ZrNbBa$_{2}$O$_{6}$ (P4/mmm) ((100) in-plane biaxial strain of -3%) was studied in PBEsol (remark: doubtful), where its ΔE vs. the undeformed cell equals 33.08 meV atom⁻¹.

GaPb (R-3m) was studied in SCAN (remark: doubtful), where its structural energy difference relative to the I-4m2 form equals 3.40 meV atom⁻¹.

Within PBEsol, ordered In$_{0.5}$Ga$_{0.25}$Al$_{0.25}$N (P1) (ordering with P1 symmetry, 67% of pairs unlike) is found to have a crystal density of 6.039 g/cc, an average distance from each atom to its closest neighbor of 1.963 Å, a cell parameter a of 6.651 Å, a lattice parameter b of 7.477 Å and a c lattice constant of 7.480 Å.

Ge$_{2}$ZrTiO$_{6}$ (Pmm2) was studied in PBEsol (remark: doubtful), where its hole effective mass m$_{h}$* harmonically averaged over directions equals 0.638 m_e.

Within PET-OMat-S (machine-learned potential), Ti$_{3}$C$_{2}$Al MAX phase is found to have an enthalpy of formation of -0.81 eV per atom.

Within PBEsol, rock-salt RbCl (Fm-3m) (-3% biaxial strain in the (001) plane) is found to have a ΔE vs. the undeformed cell of 10.37 meV atom⁻¹ and an average in-plane normal stress (+ tensile, − compressive) of -1.641 GPa.

Within LAK, PbGeSiO6 (P2) (remark: doubtful: it includes the strain energy of another functional's geometry) is found to have an enthalpy of formation of -1.75 eV per atom.

Within LDA, cubic Ti$_{2}$MgO$_{4}$ ((001) in-plane biaxial strain of +2%) is found to have a calculated E$_{gap}$ of 0.00 eV.